Q: What does DFT-r2SCAN give for interstitial H in a stack of amorphous HfO2 and amorphous SiO2 between TiN(001) electrodes with 1.7 more O per nm² (10.9 Å from the electrode's outer plane at interface 1 (with the amorphous HfO2) and 1.4 Å from the boundary between the oxides, in the amorphous HfO2, 8.6×10¹³ per cm²) (remark: one site in one model; includes a wider rearrangement of the stack; only one void was searched; not checked against measurements)?
A: The formation energy at the electrode's Fermi level (against H2 molecules) is 0.52 eV.

Task: estimate the DFT-PBEsol result for La occupying one Ti lattice site in an orthorhombic-phase Hf$_{0.5}$Zr$_{0.5}$O$_{2}$ stack with TiN(111) top and bottom electrodes and excess O at an areal density of 5.6 nm⁻² (in the electrode's outer plane at interface 1, at a site bonded to 3 N + 3 O, 6.3×10¹³ per cm²) (remark: one site in one model; not checked against measurements).
Answer: formation energy at the electrode's Fermi level (against double hcp La and hcp Ti) 2.04 eV

Task: estimate the LAK result for interstitial H in a stack of monoclinic HfO2(001) between TiN(111) electrodes (0.9 Å from the electrode's outer plane at interface 1, 6.3×10¹³ per cm²) (remark: one site in one model; not checked against measurements).
Answer: formation energy at the electrode's Fermi level (against H2 molecules) -0.63 eV

Task: estimate the DFT-r2SCAN result for V_O defect in a stack of a-HfO$_{2}$ sandwiched between TaN(001) electrodes, with added O at an areal density of 4.8 nm⁻² (8.1 Å from the electrode's outer plane at interface 2, in the amorphous HfO2, at a site bonded to 3 Hf, 8.0×10¹³ per cm²) (remark: one site in one model; only metastable here; includes a wider rearrangement of the stack; not checked against measurements).
Answer: formation energy at the electrode's Fermi level (against O2 molecules) 5.87 eV, scavenging energy to move this site's O into the electrode (negative if favourable) (in a vacancy of N that the electrode already has) 3.96 eV and energy to move this site's O to the nearer interface (negative if favourable) 3.01 eV

Q: What does DFT-HSE06 give for an oxygen vacancy in an O-rich W(110)/m-HfO$_{2}$(010)/W(110) stack (5.6 additional O per nm²) (6.5 Å from the electrode's outer plane at interface 1, in the monoclinic HfO2, at a site bonded to 3 Hf, 9.4×10¹³ per cm²) (remark: one site in one model; not checked against measurements)?
A: The formation energy at the electrode's Fermi level (against O2 molecules) is 6.49 eV, the scavenging energy to move this site's O into the electrode (negative if favourable) (between the electrode's inner atoms) is 7.05 eV and the energy to move this site's O to the nearer interface (negative if favourable) is 2.70 eV.

Q: What does LAK give for one Al atom replacing Mo in the Mo(110)/a-Al$_{2}$O$_{3}$/Mo(110) structure with 6.2 added O per nm² (1.0 Å from the electrode's outer plane at interface 1, at a site bonded to 6 Mo + 3 O, 8.9×10¹³ per cm²) (remark: one site in one model; not checked against measurements)?
A: The formation energy at the electrode's Fermi level (against fcc Al and bcc Mo) is -0.84 eV.

Task: estimate the DFT-r2SCAN result for an O vacancy in a stack of monoclinic HfO2(010) between Mo(110) electrodes with 5.6 more O per nm² (4.4 Å from the electrode's outer plane at interface 1, in the monoclinic HfO2, at a site bonded to 4 Hf, 9.4×10¹³ per cm²) (remark: one site in one model; not checked against measurements).
Answer: formation energy at the electrode's Fermi level (against O2 molecules) 6.60 eV, scavenging energy to move this site's O into the electrode (negative if favourable) (between the electrode's inner atoms) 5.75 eV and energy to move this site's O to the nearer interface (negative if favourable) 2.70 eV

Q: What does DFT-r2SCAN give for V_O defect in a stack of a-ZrO$_{2}$ sandwiched between TiN(001) electrodes, with added O at an areal density of 5.2 nm⁻² (5.9 Å from the electrode's outer plane at interface 2, in the amorphous ZrO2, at a site bonded to 4 Zr, 8.6×10¹³ per cm²) (remark: one site in one model; includes a wider rearrangement of the stack; a lone defect's would differ; not checked against measurements)?
A: The formation energy at the electrode's Fermi level (against O2 molecules) is 3.44 eV, the scavenging energy to move this site's O into the electrode (negative if favourable) (on an inner site of the electrode's N, which is pushed towards the interface or into it) is 3.25 eV, the scavenging energy to move this site's O into the electrode (negative if favourable) (in a vacancy of N that the electrode already has) is -1.30 eV and the energy to move this site's O to the nearer interface (negative if favourable) is 1.81 eV.

Q: What does DFT-PBEsol give for N on O's site in a stack of orthorhombic Hf0.5Zr0.5O2 between W(001) electrodes with 6.0 more O per nm² (1.3 Å from the electrode's outer plane at interface 2, at a site bonded to 1 Hf + 2 W, 7.5×10¹³ per cm²) (remark: one site in one model; not checked against measurements)?
A: The formation energy at the electrode's Fermi level (against N2 molecules and O2 molecules) is 2.67 eV.

Q: What does DFT-r2SCAN give for F on O's site in a stack of monoclinic HfO$_{2}$(001) between Ti$_{3}$AlC(001) electrodes (8.6 Å from the electrode's outer plane at interface 1, in the monoclinic HfO2, at a site bonded to 3 Hf, 7.5×10¹³ per cm²) (remark: one site in one model; far spins add noise; not checked against measurements)?
A: The formation energy at the electrode's Fermi level (against F2 molecules and O2 molecules) is 1.04 eV.